## the reaction NiCl2* + H* → NiCl* + HCl* on Al/Ni-terminated NiAl(110) precovered with 12.8 H per nm², 0.94 nm² cell
harmonic transition-state theory on RPBE//rev-vdW-DF2 results
remark: the layer rearranges into a higher form than its reference, and a lower one may exist
log10 of the forward rate constant in s⁻¹ (200 °C, per site at unit coverages): 7.1
log10 of the forward rate constant in s⁻¹ (300 °C, per site at unit coverages): 8.5
log10 of the forward rate constant in s⁻¹ (400 °C, per site at unit coverages): 9.4
log10 of the backward rate constant in s⁻¹ (300 °C, per site at unit coverages): 11.0